1. MoB2 (space group I4_1/amd): LDA mean density of states in a window of roughly ±0.2 eV centred on EF 0.433 states/eV per atom
2. Sr2OTe (space group P4/nmm): WC (remark: doubtful: it includes the strain energy of another functional's geometry) ΔHf -2.27 eV atom⁻¹
3. TiNi3In2 (space group P4/mmm): LDA mean density of states in a window of roughly ±0.2 eV centred on EF 0.390 states/eV per atom
4. Lu2PtO2 (space group I4/mmm): SevenNet-l3i5 (machine-learned potential) lowest zone-center optical phonon frequency (negative if imaginary) 40.81 cm-1
5. ZnWSe4 (space group C2/c), under 3 GPa: LDA mean density of states in a window of roughly ±0.4 eV centred on EF 0.375 states/eV per atom
6. Sn2PtS3Se3 (space group P3m1): SevenNet-l3i5+D3(BJ) (machine-learned potential) lowest zone-center optical phonon frequency (negative if imaginary) 28.05 cm-1
7. CuHg2AlS4 (space group I-4): TASK reciprocal of the direction-averaged inverse hole effective mass 0.564 m₀
8. YRbO2 (space group R-3m): DD-RSH-CAM R at 589 nm 7.417 %, real part of the complex refractive index at 589 nm 1.749, k (589 nm) 0.000, real part of the complex refractive index at 193 nm 1.964, k (193 nm) 0.095